| compound | symmetry | method | Bader partial charge averaged over Li sites [e] | Bader partial charge averaged over Sc sites [e] | Bader partial charge averaged over Br sites [e] |
|---|---|---|---|---|---|
| LiSc2Br6 | C2/c, no. 15 | r2SCAN+rVV10 | 0.91 | 1.75 | -0.73 |